AlGaO3 (Pm, #6) was studied in LDA (remark: doubtful: it includes the strain energy of another functional's geometry), where its energy of mixing from Al2O3 and Ga2O3 in the R3m structure equals 8.803 meV/atom.